Computed values

SrBaHfVO6 [#216] (spin polarization neglected) was studied in PBEsol, where its average DOS within approximately ±0.4 eV of the Fermi level equals 0.394 states/eV per atom and its total energy referenced to the ferromagnetically initialised calculation equals 49.44 meV per V atom. ordered PdSe0.5S1.5 [#4] ((001)-plane biaxial strain: -2.4%, cell clamped out of plane) was studied in LDA, where its average DOS within approximately ±0.4 eV of the Fermi level equals 0.158 states/eV per atom.